NiAs-type magnesium selenide / SCAN / energy relative to the rock-salt phase 9.68 meV per atom